Computed values

Calculations on H⁺ attached to O at the 180° (100) DW in polar o-phase HfO2 (Pca2_1) (with the tetragonal pattern kept and the polar layers in register, charge +1, defect at (0.25, 0.75, 0.25) of the non-polar parent's cell, 3-fold O site, one defect per 51 Å² of wall, wall moving with oxygen staying in its cation tetrahedron) with LDA on r²SCAN+rVV10 geometries (remark: not checked against measurements; depends on the cell's width) yield a ΔE‡ for motion of the undefected domain wall, same area of wall of 0.316 eV.

Calculations on an isolated 1.87 nm thick (111) slab of CoAl [Pm-3m] (23 atomic layers, both faces Al-terminated, 300 K, current along [10-1], by projection on atomic spheres) with DFT-PBEsol yield a relative contribution of atomic layer 7 from the top (aluminum) to the ballistic conductance of 0.3 %, a relative contribution of atomic layer 8 from the top (cobalt) to the ballistic conductance of 7.0 %, a relative contribution of atomic layer 9 from the top (aluminum) to the ballistic conductance of 0.3 %, a relative contribution of atomic layer 10 from the top (cobalt) to the ballistic conductance of 6.7 %, a relative contribution of atomic layer 11 from the top (aluminum) to the ballistic conductance of 0.3 % and a relative contribution of atomic layer 12 from the top (cobalt) to the ballistic conductance of 6.5 %.